Q: What does DFT (PBEsol) give for Ag3InGa2Se6 [C2/m]?
A: The average DOS within approximately ±0.4 eV of the Fermi level is 0.351 states/eV per atom and the enthalpy of mixing ΔH_mix from the R-3m end members AgInSe2 and AgGaSe2 is 5.795 meV atom⁻¹.

Task: estimate the r2SCAN meta-GGA result for a Li_Cu center (site 1 of 2) in permingeatite (Cu3SbSe4) (1 in 12).
Answer: average DOS within approximately ±0.4 eV of the Fermi level 0.307 states/eV per atom

Task: estimate the DFT-LDA result for a neutral Sn vacancy in CsSnSb [C2/m] (36-atom cell).
Answer: average DOS within approximately ±0.4 eV of the Fermi level 0.318 states/eV per atom

Task: estimate the DFT (PBEsol) result for MgZn3Ga2 [Immm].
Answer: average DOS within approximately ±0.4 eV of the Fermi level 0.283 states/eV per atom